DFT results

polar orthorhombic ZrO2 (space group 29) with a cation-site Sn fraction of 6.25%, (111) layer under equibiaxial strain of -2%, one Zr30Sn2O64 special quasi-random cell, domain-wall-free switching with interchange of spacer and polar sublayers
functional: HSE06 on r²SCAN+rVV10 geometries
remark: not checked against measurements
switching barrier Eb: 26.5 meV per formula unit

(10-10)-cut slab of B4 (wurtzite, P63mc) GaN with 6 cationic layers and vacuum on both sides, 2×1 lateral cell (33 Å²), no adsorbates, 1 substitutional Al at Ga sites, dopants in the film centre
functional: r²SCAN+rVV10
remark: not checked against measurements
mean effective coordination number (ECoN) of Al: 4.0
mean Al bond distance: 1.892 Å
average atoms-in-molecules (AIM) charge on aluminum: 2.41 e
average change in bond vectors far from the dopants: 0.00 Å

fluorite CaF2, Ca vacancy defect (VCa), μ_tot(q = +1) = 1 μB, μ_tot(q = 0) = 0 μB
functional: HISS
remark: one vibration describes it poorly; from an extrapolated curve; such barriers missed their lab check, and real ones can be far lower
Eb,p (classical, CC diagram, q = 0 before capture): 0.07 eV
Marcus barrier for valence-band hole capture by the 0 charge state: 0.16 eV

the aqueous cleavage of the Ge-Ge bond of GeH(OH)2-GeH3 (a cluster model of germanium) by HF with H3O⁺, 3 further explicit waters, etchant at 1 mol/L, its parts already together, associative path
functional: LC-ωPBE-D3(BJ)/SMD//B3LYP-D4
remark: this method missed its lab check; the change with temperature is unreliable; ωB97M-V's barriers for Ge and SiGe are far above those from measured etch rates
log10 of the per-bond transition state theory rate in s⁻¹ at 80 °C with 1 M preformed etchant complex: -14.8